First-principles data

Task: estimate the r2SCAN meta-GGA result for SnSi₉ (I4̄, No. 82).
Answer: lattice parameter along the a axis 8.761 Å and c 5.548 Å

Q: What does r2SCAN meta-GGA give for the (010) VNbHf₂N₄ surface (Cm, No. 8) (6.2 Å film)?
A: The density of states within about 0.2 eV of the Fermi energy is 0.379 states/eV per atom.

Q: What does DFT (PBEsol) give for bromine substituting for selenium (Br_Se) (3-fold site) in AgSe₃I (Pmna, No. 53) (1 in 24) (remark: doubtful)?
A: The net spin magnetization integrated over the cell is 0.333 μB and the maximum spin magnetic moment on a single atom is 0.104 μB.

Q: What does DFT (PBEsol) give for Ag substituting for Pt in FePtCu2 (I-4m2) (1 in 8)?
A: The substitutional energy is 1.29 eV.

Q: What does optPBE-vdW give for copper substituting for palladium (Cu_Pd) (site 2 of 2) in Au₁₂Pd₃Mg (P4/mmm, No. 123) (1 in 6)?
A: The density of states within about 0.4 eV of the Fermi energy is 0.333 states/eV per atom.

Task: estimate the HSE06 hybrid DFT result for a neutral Sn vacancy (next to 12 Cu and 4 Sn) in ScCu8Sn3 (P3m1) (36-atom cell, from the pure elements) (remark: doubtful: it includes the strain energy of another functional's geometry).
Answer: formation enthalpy -0.14 eV

Task: estimate the r2SCAN meta-GGA result for Sr2VInAl2S8 (P-42m).
Answer: transverse acoustic velocity v_T in polycrystalline form 2.506 km/s and Debye temperature from elastic wave velocities 284.7 K

Task: estimate the rVV10 result for a 2D sheet of SnTe (Pnma, No. 62) (2 layers).
Answer: cleaving energy 0.47 J m-2

Q: What does r2SCAN meta-GGA give for niobium substituting for vanadium (Nb_V) in VCaB₄ (P6/mmm, No. 191) (1 in 4)?
A: The density of states within about 0.4 eV of the Fermi energy is 0.312 states/eV per atom.

Task: estimate the DFT (PBEsol) result for the (11-20) surface of CoPt2Ni2 (R3m) (6.6 Å film).
Answer: density of states within about 0.2 eV of the Fermi energy 1.482 states/eV per atom, DOS spin polarization near E_F -53.67 % and maximum spin magnetic moment on a single atom 2.017 μB

Q: What does BEEF-vdW give for Cu substituting for Zn in ZnSn2 (Fm-3m) (1 in 8) (remark: doubtful)?
A: The density of states within about 0.4 eV of the Fermi energy is 0.363 states/eV per atom.

Task: estimate the DFT (PBEsol) result for LaScNi2Ga2 (P-3m1).
Answer: mean atomic volume 17.8 Å^3/atom

Task: estimate the r²SCAN+D3(BJ) result for Hf2ZrTiTe8 (C2/m).
Answer: mean layer spacing 6.732 Å

Q: What does N12 give for the (110) Au₂Ba surface (I4₁/amd, No. 141) (9.4 Å film) (remark: doubtful)?
A: The density of states within about 0.2 eV of the Fermi energy is 0.365 states/eV per atom.

Task: estimate the HSE06 hybrid DFT result for the (010) FeY₂C₂ surface (C2/m, No. 12) (10.0 Å film).
Answer: E_vac − E_F 3.54 eV

Q: What does r2SCAN meta-GGA give for monoclinic CoSb₂ (P2₁/c, No. 14)?
A: The mean bond length at the Co site for 6-fold coordination is 2.545 Å.